BaSrRu2O6 (Imm2) (+1% biaxial strain in the (001) plane) was studied in WC, where its net moment equals 0.33 μB/atom.

Within r²SCAN, Na5MnO5 (C2/c) (spins alternating (001) planes) is found to have a net moment of 0.00 μB/atom.

Within optB88-vdW, KLaRu2O6 (P4/mmm) is found to have a net moment of 0.07 μB/atom.

Within r²SCAN, Sc2MnAlO6 (P4/mmm) (at 8 GPa) is found to have a net moment of 0.29 μB/atom.

the potassium lithium iron oxide KLi$_2$FeO$_3$ (Cmcm) was studied in PBE+U, where its net moment equals 0.00 μB/atom.

Within PBE+U, BaCa2V2O7 (Cmcm) is found to have a net moment of 0.00 μB/atom.

Fe3Pd (Cmmm) (at 3 GPa) was studied in LAK, where its net moment equals 2.20 μB/atom.

MnSb (P63/mmc) was studied in LDA+SOC, where its net moment equals 1.30 μB/atom. In the lab, MnSb (P63/mmc) shows a saturation moment per atom of 1.75 μB (NiAs type, extrapolated to 0 K).

the molybdenum chromium nitride Mo$_3$CrN$_4$ (P2/m) was studied in PBEsol, where its net moment equals 0.00 μB/atom.

the titanium bismuth aluminum oxide TiBiAl$_2$O$_6$ (R3) was studied in HSEsol, where its net moment equals 0.10 μB/atom.

the samarium manganese aluminum arsenide SmMn$_2$AlAs (I4mm) was studied in r²SCAN, where its net moment equals 2.21 μB/atom.

Within PBE+U, FeZnS3O8 (C2) is found to have a net moment of 0.00 μB/atom.

Within PBEsol, GeCo (Pm-3m) (spins ferromagnetic) is found to have a net moment of 0.41 μB/atom.

Within r²SCAN, the cesium magnesium iron fluoride CsMgFeF$_6$ (Imma) is found to have a net moment of 0.00 μB/atom.

Within LDA, Mn2ZrTiO6 (R3) (-0.75% biaxial strain in the (0001) plane) is found to have a net moment of 0.00 μB/atom.

Within r²SCAN, the cadmium manganese telluride CdMn$_3$Te$_4$ (P-3m1) (spins ferromagnetic) is found to have a net moment of 1.82 μB/atom.